DFT results

At the LDA level, Yb-doped polar orthorhombic Hf₀.₅Zr₀.₅O₂ (Pca2₁) with Yb on 18.8% of cation sites and charge-compensating vacancies on 4.69% of O sites (stress-free, Hf₁₃Zr₁₃Yb₆O₆₁ SQS supercell, one configuration) (remark: not checked against measurements; the polar phase is strongly distorted) shows a bulk modulus K (VRH) of 222 GPa and a G_H of 88 GPa.
According to PBEsol + defect scattering theory, Fᵢ in dinickel silicide [#62] (remark: not checked against measurements) has a Tr(Δρ_0)/(3c) (c → 0) of 23.3 μΩ cm per at.%.